Computed values

Formula & Space group & Theory & Remark & Net magnetic moment [μB/atom] \\
\hline
2H epsilon-gallium monoselenide & - & r2SCAN+rVV10 & - & 0.00 \\
calcite-type nickelous carbonate & - & B3LYP & - & 0.00 \\
AsPO5 & No. 19 & r2SCAN & - & 0.00 \\
In3Te4 & No. 166 & optB86b-vdW & - & 0.00 \\
AgZnInS3 & No. 8 & r2SCAN+rVV10 & - & 0.00 \\
HfSiO4 (hafnium(IV) silicate) & No. 65 & r2SCAN & - & 0.00 \\
TaRhGa & No. 62 & r2SCAN & - & 0.00 \\
BaZnGeSe4 & Ama2 & r2SCAN & - & 0.00 \\
C49 hafnium digermanide & - & r2SCAN & - & 0.00 \\
NaHf3N4 & No. 194 & PBEsol & - & 0.00 \\
orthorhombic calcium difluoride & - & rev-vdW-DF2 & - & 0.00 \\
Zr4AsTe5 & No. 166 & r2SCAN & - & 0.00 \\
Sr2Pd3Bi5 & No. 36 & r2SCAN+rVV10 & - & 0.00 \\
In2Ti2O7 & No. 227 & r2SCANh & - & 0.00 \\
Cd3Mn2Te5 & I-4m2 & r2SCAN & - & 0.00 \\
RbHgCl3 & No. 62 & r2SCAN+rVV10 & - & 0.00 \\
SO3 (sulfur(VI) oxide) & No. 14 & r2SCAN+rVV10 & - & 0.00 \\
α-anhydrous cadmium sulfate & No. 31 & r2SCAN & - & 0.00 \\
Zr6MnZn5 & No. 123 & r2SCAN & the magnetic order is undecided & 0.00 \\
Cd2Sb2AsCl & No. 15 & r2SCAN+rVV10 & - & 0.00 \\
MnInAlS4 & No. 82 & r2SCAN & - & 0.00 \\
Sc2SiS & No. 141 & r2SCAN+rVV10 & - & 0.00 \\
RbV(HPO3)2 & No. 36 & r2SCAN+U & the magnetic order is undecided & 0.17 \\
US2O9 & No. 2 & r2SCAN+rVV10 & - & 0.00 \\
Cd4ZnTe5 & No. 82 & HSE06 & - & 0.00 \\
Cr2P4O13 (chromium(III) tetraphosphate) & No. 14 & r2SCAN+U & the magnetic order is undecided & 0.32 \\
Al4GeSb2Te & I-42m & HSE06+D3 & - & 0.00 \\
Sc5Ni2 & No. 15 & r2SCAN & - & 0.00 \\
Ca2PrRh & Cmcm & r2SCAN & 4f moments left out & 0.00 \\
NaMnVO4 & No. 62 & r2SCAN+U & - & 0.00 \\
Cs2NaAsBr6 & No. 225 & r2SCAN+rVV10 & - & 0.00 \\
KZrF5 & P21/c & PBE0 & - & 0.00 \\